Calculated properties

Formula; Case; Theory; Remark; Result
polar orthorhombic ZrO2 (space group 29) with cation-site Y at 6.25% and compensating O vacancies on 1.56% of the O sublattice; epitaxially strained to the (111) plane of the polar phase at -1% biaxial strain, in its own lowest-energy orientation, single Zr30Y2O63 SQS; HSE06 on r2SCAN+rVV10 geometries; not checked against measurements; theoretical band gap (counting any defect levels) 4.81 eV
gaseous Ti(N(CH3)2)2Cl2; 10 Pa in a N2 background of 100 Pa; unimolecular rate theory on PBE0-D3(BJ); the same calculation in ωB97M-V missed its lab check on main-group rates; "log10 of the total one-step unimolecular decomposition rate in s⁻¹ (100 °C) -11.0; log10 of the total one-step unimolecular decomposition rate in s⁻¹ (200 °C) -4.7; log10 of the total one-step unimolecular decomposition rate in s⁻¹ (300 °C) -1.2; log10 of the total one-step unimolecular decomposition rate in s⁻¹ (400 °C) 0.9; temperature at which the total one-step unimolecular decomposition rate reaches 0.01 s⁻¹ 270 °C"
H2O(ads) → OH(ads) + H(ads) on Si-terminated NiSi2(111); -; optB88-vdW//rev-vdW-DF2; the same calculation in rev-vdW-DF2 missed its lab check; "activation barrier from the adsorbed reactant 0.52 eV; energy of the transition state relative to the gas-phase reactant 0.27 eV"
SiMe3(NHSiMe3) adsorbed on bare monoclinic WO3(001); coverage 0.92 per nm², intact; r2SCAN+rVV10; "the gap nearly closes, so it's sensitive to the cell and method; at best metastable, as a reacted form is lower in r2SCAN+rVV10"; "net Bader charge on the adsorbate 0.13 e; vacuum level shift on adsorption -0.57 eV"
gas-phase reaction Al(C2H5)2(MeCp) → AlH(C2H5)(MeCp) + C2H4; -; RPBE//PBE0-D3(BJ); the same calculation in ωB97M-V missed its lab check on main-group barriers; activation enthalpy at 298 K (one step) 134.4 kJ/mol
(2×1)-reconstructed Si(100) surface with each dimer atom capped by one F; "C atom (in C2H6Al; bonded to 3 H and Al; one of 2 alike) of reacted AlMe3 (split into C2H6AlF (with F from the slab, on F) and CH3 (on Si)), adsorbed at an areal density of 0.85/nm²"; r2SCAN ΔSCF on r2SCAN+rVV10 geometries; "its lab check passed, but had no case like this; other products may be lower"; core-level C 1s binding energy (from the vacuum level of the adsorbate-free surface, calibrated to one measured line) 288.95 eV
hexagonal wurtzite Zn0.67Mg0.33O with 2.08% anion-site S doping; single-domain, fully relaxed Zn32Mg16O47S supercell, one special quasi-random structure; r2SCAN+rVV10; not checked against measurements; "elastic constant C11 205 GPa; elastic constant C12 121 GPa; elastic constant C13 108 GPa; elastic constant C33 193 GPa; elastic constant C44 42 GPa"
amorphous InGaZnO4 of low density (4.75 g/cm³); "O atom (bonded to 2 In, 1 Ga and 1 Zn; 2.84 Å from the defect) at an O vacancy holding one H (charge +1; as H on metal; the missing O was bonded to 2 In, 1 Ga and 1 Zn; nearest metals Zn at 2.1 Å, Ga at 2.2 Å, In at 2.6 Å, In at 2.7 Å and Ga at 3.3 Å)"; HSE06 on r2SCAN geometries; "such values missed their lab check; a learned potential made the glass"; quadrupole coupling C_Q of ¹⁷O 3.24 MHz